Simulation summary

The Ga-C pair (Ga_Al–C_Al) in sapphire (Al2O3) (charge 0, spin 1/2, about C1 symmetry, nucleus: O with 1 C at 1.38 Å, 2 Al at 1.95 to 2.15 Å and 1 Ga at 2.23 Å, 1.38 Å from the atom with the most spin) was studied in HSE06 (remark: this charge is never the stable one), where its isotropic ¹⁷O hyperfine coupling a equals -14.6 MHz, its axial ¹⁷O hyperfine coupling b (A∥ = a + 2b) equals -13.7 MHz, its quadrupole coupling eQVzz/h of ¹⁷O equals -9.05 MHz, its field-gradient asymmetry η equals 0.22, its net spin on the atom (in its Voronoi cell) equals 0.068 electrons and its net s spin on the atom (in its PAW sphere) equals 0.002 electrons.
Within DD-PBE0 on HSE06 geometries, the Ta-Mg pair (Ta_Hf–Mg_Hf) in o-HfO2 [Pca2_1] (charge -2, spin 1/2, about C1 symmetry, nucleus: O with 1 Ta at 2.03 Å and 2 Hf at 2.11 to 2.15 Å, 2.03 Å from the atom with the most spin) (remark: the electron may be partly the host's own) is found to have an isotropic ¹⁷O hyperfine coupling a of 3.52 MHz, an axial ¹⁷O hyperfine coupling b (A∥ = a + 2b) of -4.37 MHz, a quadrupole coupling eQVzz/h of ¹⁷O of 2.49 MHz and a net spin on the atom (in its Voronoi cell) of 0.045 electrons.
Within HSE06, the H-Mg pair (H_i–Mg_Hf) in HfZrO4 (hafnium zirconium oxide) [Pc] (polar orthorhombic phase, Hf and Zr in alternate (001) planes, charge 0, spin 1/2, about C1 symmetry, nucleus: O with 1 Hf at 2.00 Å, 1 Zr at 2.10 Å and 1 Mg at 2.13 Å, 2.65 Å from the atom with the most spin) (remark: this charge is never the stable one) is found to have an isotropic ¹⁷O hyperfine coupling a of -8.64 MHz, an axial ¹⁷O hyperfine coupling b (A∥ = a + 2b) of -7.69 MHz, a quadrupole coupling eQVzz/h of ¹⁷O of -0.99 MHz, a field-gradient asymmetry η of 0.74, a net spin on the atom (in its Voronoi cell) of 0.043 electrons and a net s spin on the atom (in its PAW sphere) of 0.001 electrons.
Ga on Zr's site next to Nb on Zr's site in monoclinic ZrO2 [P21/c] (charge +1, spin 1/2, about C1 symmetry, nucleus: O with 3 Zr at 2.04 to 2.18 Å, 2.94 Å from the atom with the most spin) was studied in PBEsol on HSE06 geometries (remark: a lower, rearranged state exists), where its isotropic ¹⁷O hyperfine coupling a equals -2.40 MHz, its axial ¹⁷O hyperfine coupling b (A∥ = a + 2b) equals -6.71 MHz, its quadrupole coupling eQVzz/h of ¹⁷O equals -0.99 MHz and its net spin on the atom (in its Voronoi cell) equals 0.042 electrons.